Calculated properties

Ge-doped Zn2SnO4 (P4122), 25% Ge_Sn, 3.1×10²¹ cm⁻³, neutral dopants arranged periodically, fixed undoped r2SCAN cell, without spin-orbit interaction | LAK on r2SCAN geometries (remark: not checked against measurements) | no. of free carriers per dopant (host conduction or valence band): 0.00
SrTiO3 in the cubic Pm-3m structure with 12.5% of the Ti atoms replaced by Si (2.1×10²¹ cm⁻³), neutral dopants arranged periodically, fixed undoped r2SCAN cell, without spin-orbit interaction | DFT (r2SCAN) (remark: not checked against measurements) | no. of free carriers per dopant (host conduction or valence band): 0.00
SnO2 (P42/mnm) with Se on 4.17% of the Sn sites (1.1×10²¹ cm⁻³), periodic array of neutral dopants, at the undoped r2SCAN lattice, no spin-orbit coupling | TASK on r2SCAN geometries (remark: not checked against measurements; one dopant per cell can't show mixed charge states) | no. of free carriers per dopant (host conduction or valence band): 0.00
hexagonal GaN (P63mc) with Sb substituting for 2.78% of the N atoms (1.2×10²¹ cm⁻³), neutral dopants arranged periodically, fixed undoped r2SCAN cell, without spin-orbit interaction | TASK on r2SCAN geometries (remark: not checked against measurements) | no. of free carriers per dopant (host conduction or valence band): 0.00
Te-substituted 2H-MoSe2 (P63/mmc, 6.25% of the Se sublattice, 2.0×10²¹ dopants/cm³), bulk layered host at its undoped r2SCAN+rVV10 lattice constants, regularly spaced neutral dopants, without spin-orbit effects | TASK on r2SCAN+rVV10 geometries (remark: not checked against measurements) | no. of free carriers per dopant (host conduction or valence band): 0.00
GaP (F-43m) with Al on 3.12% of the Ga sites (7.7×10²⁰ cm⁻³), periodic array of neutral dopants, at the undoped r2SCAN lattice, no spin-orbit coupling | HSE06 on r2SCAN geometries (remark: not checked against measurements) | no. of free carriers per dopant (host conduction or valence band): 0.00 | calculated Eg (undoped host): 2.262 eV | calculated minimum filled-to-empty band gap E_gap of the doped material across the Brillouin-zone sampling points: 2.265 eV
bulk AlP (F-43m) in which C substitutes for 6.25% of the Al (N_C = 1.5×10²¹ cm⁻³), neutral dopants arranged periodically, fixed undoped r2SCAN cell, without spin-orbit interaction | LAK on r2SCAN geometries (remark: not checked against measurements; one dopant per cell can't show mixed charge states) | no. of free carriers per dopant (host conduction or valence band): 0.00
W-doped MgZnO2 (Pmc2₁), 6.25% W_Zn, 1.3×10²¹ cm⁻³, ordered alloy, periodic array of neutral dopants, at the undoped r2SCAN lattice, site symmetry 1, no spin-orbit coupling | HSE06 on r2SCAN geometries (remark: not checked against measurements; another form is close in energy, and other methods may prefer it; one dopant per cell can't show mixed charge states) | no. of free carriers per dopant (host conduction or valence band): 0.00
P-4m2 phase of GaAlAs2 with oxygen substituted for 1.56% of its arsenic atoms (3.4×10²⁰ dopants per cm³), ordered alloy, periodic array of neutral dopants, at the undoped r2SCAN lattice, site symmetry mm2, no spin-orbit coupling | LAK on r2SCAN geometries (remark: not checked against measurements; another form is close in energy, and other methods may prefer it; one dopant per cell can't show mixed charge states) | no. of free carriers per dopant (host conduction or valence band): 0.00
monoclinic β polymorph of Ga2O3 (C2/m) with Ga-site Te doping (site fraction 4.17%, dopant density 1.6×10²¹/cm³), neutral dopant in a periodic supercell, site coordinated by 6 O, undoped r2SCAN lattice parameters, Cs site symmetry, without SOC | LAK on r2SCAN geometries (remark: not checked against measurements; another form is close in energy, and other methods may prefer it; one dopant per cell can't show mixed charge states) | no. of free carriers per dopant (host conduction or valence band): 0.00
InP (F-43m) with Zr on 3.12% of the In sites (6.1×10²⁰ cm⁻³), periodic array of neutral dopants, at the undoped r2SCAN+rVV10 lattice, site symmetry -42m, no spin-orbit coupling | TASK on r2SCAN geometries (remark: not checked against measurements; another form is close in energy, and other methods may prefer it; one dopant per cell can't show mixed charge states) | no. of free carriers per dopant (host conduction or valence band): 0.00
3.0×10²¹ cm⁻³ Mg-doped SiC (polytype 4H, P63mc, Si-site dopant fraction 6.25%), periodic neutral impurity centers of 3m symmetry, pseudo-cubic site with a first shell of 4 C, pristine r2SCAN lattice vectors, non-SOC calculation | LAK on r2SCAN geometries (remark: not checked against measurements; another form is close in energy, and other methods may prefer it; one dopant per cell can't show mixed charge states) | no. of free carriers per dopant (host conduction or valence band): 0.00
Zr-doped cubic SrTiO3 (Pm-3m) with 3.7% of the Ti sites substituted (6.2×10²⁰ cm⁻³), neutral dopants arranged periodically, fixed undoped r2SCAN cell, without spin-orbit interaction | TASK on r2SCAN geometries (remark: not checked against measurements; forms that distort the whole host were lower) | no. of free carriers per dopant (host conduction or valence band): 0.00
Ge (Fd-3m) with Ti on 0.781% of the Ge sites (3.4×10²⁰ cm⁻³), periodic array of neutral dopants, at the undoped r2SCAN lattice, no spin-orbit coupling, conduction band edge taken at L | HSE06 on r2SCAN geometries (remark: not checked against measurements) | no. of free carriers per dopant (host conduction or valence band): 0.00
BN in the cubic F-43m structure with 1.56% of the N atoms replaced by Ge (1.3×10²¹ cm⁻³), regular array of uncharged dopant atoms, r2SCAN-optimized cell of the undoped host, site point group 3m, spin-orbit effects omitted | DFT (r2SCAN) (remark: not checked against measurements; another form is close in energy, and other methods may prefer it; one dopant per cell can't show mixed charge states) | no. of free carriers per dopant (host conduction or valence band): 0.00
hexagonal GaN (P63mc) with Sc substituting for 6.25% of the Ga atoms (2.7×10²¹ cm⁻³), neutral dopants arranged periodically, fixed undoped r2SCAN cell, without spin-orbit interaction | TASK on r2SCAN geometries (remark: not checked against measurements) | no. of free carriers per dopant (host conduction or valence band): 0.00